Calculated properties

HSE06+D3 run on C16H12Te2 [P21/c] finished: crystallographic density Dx = 2.063 g/cm³, mean nearest-neighbour distance = 1.213 angstrom, cell parameter a = 14.30 angstrom, b-axis length = 7.196 angstrom, lattice constant c = 18.99 angstrom, angle between the a and c axes of the conventional cell = 130.8 degrees